First-principles data

Task: estimate the r2SCAN meta-GGA result for ThCr2Si2-type LaCo2Si2.
Answer: elastic shear modulus 74.9 GPa, Young's modulus E 183 GPa, Poisson's ratio 0.22, theoretical density 6.41 g/cc, bulk modulus 107 GPa and universal elastic anisotropy (AU) 0.86

Task: estimate the r2SCAN+rVV10 result for Y2ScSe4 (space group Imma, no. 74).
Answer: elastic shear modulus 42.1 GPa, Young's modulus E 103 GPa, Poisson's ratio 0.22, theoretical density 5.12 g/cc, bulk modulus 61.7 GPa and universal elastic anisotropy (AU) 0.45